DFT results

With LDA on r2SCAN+rVV10 geometries, we obtain for the 180° (010) wall between ferroelectric domains of Pca21 orthorhombic ZrO2 (with the tetragonal pattern reversed and the polar layers shifted by half a cell, strained across the polar axis by 0% along a and +1.5% along b) (remark: not checked against measurements; the cell's two walls differ) a wall energy of 298.7 mJ/m² and a barrier for the whole wall to move one step (with oxygen staying in its cation tetrahedron) of 297.4 mJ/m².
With HSE06 on r2SCAN geometries, we obtain for an In atom (with a share of the trapped electrons; neighbours O at 2.10, 2.20, 2.30 and 2.40 Å; nearest metal Zn at 2.68 Å; 4.08 Å from the defect) at interstitial H (charge -1; as a hydroxyl; nearest metals Ga at 2.4 Å, Zn at 2.5 Å, Zn at 2.6 Å, Ga at 2.8 Å and Ga at 3.0 Å) in amorphous In-Ga-Zn oxide (In:Ga:Zn = 1:1:4) (remark: such values missed their lab check, which had only other elements; a learned potential made the glass; it may ionize in a larger cell; metals trap two of the electrons, and in HSE06 such forms are almost never as stable as charge +1) a quadrupole coupling C_Q of ¹¹⁵In of -258 MHz and a field-gradient asymmetry η of 0.35.
Calculations on interstitial fluorine diffusion in TiAl3 (space group I4/mmm, no. 139) (1 bar F2 atmosphere, fastest transport direction, lying in the (001) plane, ideal dilute solution assumed, compound formation excluded) with r2SCAN+rVV10 + harmonic transition-state theory on rescaled r2SCAN geometries and vibrations (remark: not checked against measurements; beyond the dilute limit, so only a formal value) yield a log10 of the permeability in atoms/(m s) (100 °C) of 35.6, a log10 of the permeability in atoms/(m s) (400 °C) of 27.7 and a log10 of the permeability in atoms/(m s) (800 °C) of 24.1.
With PBEsol ΔSCF on r2SCAN+rVV10 geometries, we obtain for an N atom (bonded to 2 C and Si, and to Zn of the surface) of intact adsorbed SiH3(NMe2) on bare amorphous InGaZnO4 (coverage 0.86 per nm²) (remark: not checked against measurements; one small patch, and a learned potential made the glass; at best metastable, as a reacted form is lower) a core-level N 1s binding-energy shift (relative to N bonded to 2 C and Si in gaseous SiH3(NMe2)) of 0.14 eV.
With TASK, we obtain for an O vacancy near the interface of the (001) face of monoclinic HfO2 on amorphous SiO2 (site in the amorphous SiO2 film, 6.2 Å off interface 2, CN = 2 (Si)) (remark: one site in one model; includes a wider rearrangement of the stack; not converged with the cell's size; the same calculation in HSE06 missed its lab check) an effective correlation energy U (charge +1) of -0.65 eV.
Calculations on B at the Σ5 (210)[001] symmetric tilt grain boundary in fcc Rh (most stable site, one solute atom per 0.81 nm²) with DFT-r2SCAN yield a shortest B-Rh distance from the solute of 2.05 Å, a Bader charge of the B solute of 0.25 e and a Voronoi volume of the B solute of 10.0 Å³.
Calculations on an isolated pair of neutral Hg and Tl atoms (lowest electronic state found, relative to the separate atoms) with scalar-relativistic ωB97M-V (remark: not checked against measurements; lacks spin-orbit coupling, which matters here) yield an interaction energy (1.2 Å apart) of 173.6 eV, an interaction energy (1.3 Å apart) of 115.3 eV, an interaction energy (1.4 Å apart) of 76.23 eV, an interaction energy (1.5 Å apart) of 50.71 eV, an interaction energy (1.6 Å apart) of 33.38 eV and an interaction energy (1.8 Å apart) of 14.40 eV.
With scalar-relativistic r2SCAN, we obtain for an isolated pair of neutral Kr and Pt atoms (lowest electronic state found, head-on collision, by centre-of-mass energy) (remark: not checked against measurements; lacks spin-orbit coupling, which matters here) a distance of closest approach (at 1 eV) of 2.024 Å, a distance of closest approach (at 3 eV) of 1.874 Å, a distance of closest approach (at 10 eV) of 1.664 Å, a distance of closest approach (at 30 eV) of 1.441 Å and a distance of closest approach (at 100 eV) of 1.178 Å.
Calculations on heavily P-doped 4H-SiC (P6_3mc) with 2.78% substitution on the Si sublattice (1.3×10²¹ cm⁻³) (periodically repeated neutral dopants, k site coordinated by 4 C, r2SCAN lattice constants of the pristine host, site symmetry 3m, no SOC) with LAK on r2SCAN geometries (remark: not checked against measurements; another form is close in energy, and other methods may prefer it) yield a shift of the valence band edge on doping (aligned at the host's cores) of -0.041 eV, a spectral weight kept by the valence band edge of 98 %, a share of the valence band edge on P of 0.6 %, a shift of the conduction band edge on doping (aligned at the host's cores) of -0.084 eV, a spectral weight kept by the conduction band edge of 99 % and a share of the conduction band edge on P of 5.7 %.
Calculations on the band of the symmetric Si-H stretch of SiH3 bonded to Ge (2 modes per cell) at the reacting site after the step Si2H6(g) → SiH3* + SiH3* (at neighbouring atoms of two dimers in one row (bare Ge and bare Ge)) on otherwise hydrogen-saturated 2×1 silicon (001) surface (lateral cell size 2.4 nm²) with DFT-PBEsol (remark: the product may have lower forms) yield a mean length of the stretching bonds of 1.500 Å.
With ωB97X-D3(BJ), we obtain for gaseous InH2(OSiMe3)⁻ (doublet, anion of: dihydrido(trimethylsiloxo)indium) a Hirshfeld charge on the In atom of 0.03 e, a Hirshfeld charge on each lone H on the central In of -0.22 e, a Hirshfeld charge on the trimethylsiloxo ligand of -0.60 e, a Hirshfeld spin population on the In atom of 0.77, a Hirshfeld spin population on each lone H on the central In of 0.08 and a Hirshfeld spin population on the trimethylsiloxo ligand of 0.07.
Calculations on an Ag atom occupying an Ta site in amorphous TaB2 (site average) with DFT-r2SCAN (remark: not checked against measurements; a learned potential made the glass; some hops end in hardly any well; some hops differ from the host atom's; sites were chosen for an easy hop of the host's atom) yield an activation energy of the vacancy hop relative to Ta's own (barrier difference less binding) of -1.99 eV.
Calculations on the model's 3 Hf atoms bonded to five O in the amorphous HfO2 in a stack of a-HfO2-coated a-In2O3 with PBEsol on HSE06 geometries (remark: atoms' shifts narrowly missed their lab check; one small model of the interface; the frozen core made Hf's shifts 21% too large in test molecules) yield a mean initial-state Hf 4f binding-energy shift (relative to the mean line inside the amorphous HfO2) of -0.06 eV, a lowest initial-state Hf 4f binding-energy shift (relative to the mean line inside the amorphous HfO2) of -0.28 eV and a highest initial-state Hf 4f binding-energy shift (relative to the mean line inside the amorphous HfO2) of 0.22 eV.
Calculations on (benzene)(1,3-cyclohexadiene)ruthenium adsorbed on clean Ru(0001) surface (lateral cell area: 1.01 nm²) with RPBE//r2SCAN+rVV10 (remark: not checked against measurements; crowded by its periodic images; the adsorbed molecule has a nearly broken bond) yield a molecular adsorption energy (negative if bound) of -0.20 eV.
Calculations on wurtzite AlN doped with La (8.33% of all cation sites), with the dopants restricted to alternating c-planes (monodomain state, Al44La4N48 cell at its equilibrium lattice parameters) with DFT (LDA) (remark: not checked against measurements) yield an elastic constant C11 of 330 GPa, an elastic constant C12 of 137 GPa, an elastic constant C13 of 108 GPa, an elastic constant C33 of 350 GPa and an elastic constant C44 of 88 GPa.
With DLPNO-CCSD(T)/CBS//B3LYP-D4 plus ωB97M-V/SMD solvation, we obtain for OH⁻-mediated Si–Si scission of SiH3-SiH3 (a cluster representing silicon) in aqueous medium (3 extra explicit H2O, [etchant] = 1 M, associative pathway) (remark: this method missed its lab check) a Gibbs energy of the reactant complex relative to the separated reactants (25 °C) of 29.7 kJ/mol, a Gibbs energy of the first transition state relative to the separated reactants (Si-O forms, 25 °C) of 56.0 kJ/mol, a Gibbs energy of the first intermediate relative to the separated reactants (adduct, 25 °C) of 41.1 kJ/mol, a Gibbs energy of the second transition state relative to the separated reactants (Si-Si breaks, 25 °C) of 45.4 kJ/mol, a Gibbs energy of the second intermediate relative to the separated reactants (with the bond broken and a new group on the center, 25 °C) of 26.9 kJ/mol and a Gibbs energy of the third transition state relative to the separated reactants (H transfer, 25 °C) of 31.2 kJ/mol.
Calculations on N on O's site next to a vacancy of Al in alpha-Al2O3 (space group R-3c) (charge -3, spin 1/2, about C1 symmetry, nucleus: Al with 1 N at 1.82 Å and 5 O at 1.89 to 2.01 Å, 1.82 Å from the atom with the most spin) with r2SCAN on HSE06 geometries (remark: the isotropic part lacks core polarization) yield an isotropic ²⁷Al hyperfine coupling a of -42.9 MHz and an axial ²⁷Al hyperfine coupling b (A∥ = a + 2b) of -0.76 MHz.
Calculations on a free-standing HfO2 slab (parent phase: polar orthorhombic Pca21, orientation: (001), cation layers: 6) (1 HF added per 26 Å² cell on each of the two surfaces, polar c axis, (+) and (−) faces those of the as-cut slab) with r2SCAN+rVV10 (remark: not checked against measurements; the film left that phase as it relaxed, and what it became depends on the search) yield a spacing between cation layers 1 and 2 (counted from the polarization's positive face) of 2.596 Å, a spacing between cation layers 2 and 3 (counted from the polarization's positive face) of 2.625 Å, a spacing between cation layers 3 and 4 (counted from the polarization's positive face) of 2.609 Å, a spacing between cation layers 4 and 5 (counted from the polarization's positive face) of 2.604 Å and a spacing between cation layers 5 and 6 (counted from the polarization's positive face) of 2.582 Å.
Calculations on TaN (space group P-6m2, no. 187) (WC prototype, [10-10] tensile loading, all other stresses zero) with DFT-PBEsol yield a true tensile stress (at 1% tensile strain) of 5.72 GPa, a true tensile stress (at 2.5% tensile strain) of 14.1 GPa, a true tensile stress (at 5% tensile strain) of 27.2 GPa, a true tensile stress (at 7.5% tensile strain) of 38.6 GPa, a true tensile stress (at 10% tensile strain) of 48.4 GPa and a true tensile stress (at 12.5% tensile strain) of 56.3 GPa.
With a collision-limit estimate on PBE0-D3(BJ), we obtain for the gas-phase reaction GaCl2(OH) → GaCl(OH) + Cl (remark: not checked against measurements) a log10 of an upper bound on the high-pressure rate constant in s⁻¹ (200 °C) of -27.6, a log10 of an upper bound on the high-pressure rate constant in s⁻¹ (300 °C) of -19.8 and a log10 of an upper bound on the high-pressure rate constant in s⁻¹ (400 °C) of -14.4.
Calculations on a native aluminum interstitial in RuAl (space group Pm-3m, no. 221) (forcing a single Ru atom off its regular site) with PBEsol + defect scattering theory (remark: not checked against measurements; may not be converged with the cell's size; less reliable, as a host atom has left its site; may depend on the cell's size) yield a residual resistivity in the dilute limit of 21.3 μΩ cm per at.%.
Calculations on the reaction Mo((CH3)3CN)(NH3)* → Mo((CH3)3CN)* + NH3* on Mo/N-terminated β-Mo2N(001) with harmonic transition-state theory on RPBE//rev-vdW-DF2 yield a log10 of the forward rate constant in s⁻¹ (200 °C) of 5.9, a log10 of the forward rate constant in s⁻¹ (300 °C) of 7.2 and a log10 of the forward rate constant in s⁻¹ (400 °C) of 8.1.
Calculations on the etch step (*O)2Si(OH)2 + HF(g) → (*O)SiF(OH)2 + *OH (HF breaking the Si-O back bond) on amorphous SiO2 surface with 4.1 OH nm⁻² (Si site, starting Si-O bonds (Å): 1.60, 1.63, 1.64, 1.64, cell 1.45 nm²) with transition-state theory on ωB97M-V//r2SCAN+rVV10 (remark: r2SCAN+rVV10 missed its lab check on barriers; one patch of a glass that a learned potential made; one site of one small amorphous model; the surface is metastable, as it has a lower form) yield a log10 of the rate of crossing the barrier in s⁻¹ (from the gas at 1 Torr, per free site, 250 °C) of -2.0, a log10 of the rate of crossing the barrier in s⁻¹ (from the gas at 1 Torr, per free site, 600 °C) of -0.1, a log10 of the rate constant of crossing the barrier in s⁻¹ (from the adsorbed state, 25 °C) of -5.6, a log10 of the rate constant of crossing the barrier in s⁻¹ (from the adsorbed state, 250 °C) of 2.1 and a log10 of the rate constant of crossing the barrier in s⁻¹ (from the adsorbed state, 600 °C) of 6.1.
With rev-vdW-DF2, we obtain for Be atom occupying the B lattice site of a freestanding h-BN single layer a most stable charge with Fermi level in mid gap of -1 e.
Calculations on an O atom (bonded to 1 In, 2 Ga and 1 Zn at 1.87 to 2.63 Å) in a-InGaZnO (In:Ga:Zn = 3:1:2) (pristine structure from quench run 4) with DFT-r2SCAN (remark: such values missed their lab check; a learned potential made the glass) yield a quadrupole coupling C_Q of ¹⁷O of 4.27 MHz and a field-gradient asymmetry η of 0.35.
Calculations on Rb5Cd2Tl11 (space group Amm2, no. 38) (r²SCAN meta-GGA geometry, axes labelled b, c, a from longest to shortest) with HSE06 + Boltzmann transport with a constant relaxation time (remark: the same calculation in r2SCAN missed its lab check on Hall coefficients for a constant mean free path; it may really have a gap in this method; may not be converged; so anisotropic that a polycrystal's value can lie far from the mean; numerically unsure, as it hardly conducts in one direction) yield an ordinary weak-field Hall coefficient at 295 K (negative if electron-like) (field along a) of 80.9 ×10⁻¹⁰ m³/C, an ordinary weak-field Hall coefficient at 295 K (negative if electron-like) (field along b) of 37.4 ×10⁻¹⁰ m³/C, an ordinary weak-field Hall coefficient at 295 K (negative if electron-like) (field along c) of 45.1 ×10⁻¹⁰ m³/C and an ordinary weak-field Hall coefficient at 295 K (negative if electron-like) (averaged over directions) of 54.5 ×10⁻¹⁰ m³/C.
With dielectric-dependent range-separated hybrid r2SCAN, we obtain for the Cl adatom defect in free-standing monolayer WSe2 (2H phase) (remark: such values missed their lab check) a transition level above valence band (+1/0) of 0.12 eV, a transition level below conduction band (+1/0) of 2.45 eV, a transition level relative to the vacuum level (+1/0) of -5.64 eV, a transition level above valence band (0/-1) of 1.06 eV, a transition level below conduction band (0/-1) of 1.52 eV and a transition level relative to the vacuum level (0/-1) of -4.71 eV.
With DFT-r2SCAN, we obtain for w-Ga0.75Sc0.25N:La with La at 2.08% of cation sites (unstressed, disorder represented by a single Ga35Sc12LaN48 quasirandom cell) (remark: not checked against measurements) a longitudinal sound speed along c at open circuit of 7.22 km/s.
With r2SCAN with semicore states, we obtain for a Ga atom (bonded to 4 O at 1.82 to 1.91 Å) in a-InGaZnO (In:Ga:Zn = 1:1:2) (pristine structure from quench run 4) (remark: such values missed their lab check; a learned potential made the glass) a quadrupole coupling C_Q of ⁷¹Ga of 20.7 MHz.
Calculations on the gas-phase reaction cyclo[C(CO)CHCHCHCH] → cyclo[CCHCHCHCH] + CO with a collision-limit estimate on ωB97M(2)//PBE0-D3(BJ) with Lindemann falloff (remark: not checked against measurements) yield a log10 of an upper bound on the rate constant in s⁻¹ (300 °C, in 100 Pa of N2) of -11.5.
With RPBE-D3//r2SCAN+rVV10, we obtain for HBr on hydroxylated bixbyite In2O3(111) with 3.4 bridging OH per nm² (adsorbed without dissociation, 0.56/nm²) (remark: not checked against measurements; at best metastable, as a reacted form is lower in r2SCAN+rVV10) an adsorption energy (negative if bound) of -0.34 eV.
Calculations on a substrate-free ZrO2 film 6 cation layers thick, cut parallel to the (101) plane of the tetragonal P42/nmc crystal (indexed using lattice constants 3.6 × 3.6 × 5.2 Å, uncoated, 1 V_O and 1 Zr-site Sr per lateral cell of 45 Å², dopants confined to the second cation plane from the top) with LDA on r2SCAN+rVV10 geometries (remark: the same calculation in r2SCAN+rVV10 missed its lab check; the doped film is only metastable with the dopants in the middle) yield a segregation energy from the film's middle (negative if favorable) of -0.817 eV per Sr.